Calculated properties

bare TiN(100), surface Ti atom (bonded to 5 N, and to N of the adsorbate; 0.2 Å below the adsorbate-free surface's top heavy atom) beside reacted trisilylamine (rearranged), coverage 0.86 per nm² / r2SCAN+rVV10 (remark: other products may be lower) / Ti-N bond length (min): 2.00 Å / maximum bond distance r_max(Ti–N): 2.30 Å / d(Ti–N_ads): 2.21 Å
bare Ir(111), Ti atom (bonded to 4 N, and to Ir of the surface) of intact adsorbed Ti(NMe2)4, coverage 0.98 per nm² / r2SCAN+rVV10 / Ti-N bond length (min): 1.99 Å / maximum bond distance r_max(Ti–N): 2.05 Å / Ti–Ir bond length to the surface: 2.74 Å / height z (z = 0 at the top heavy atom of the adsorbate-free surface): 2.5 Å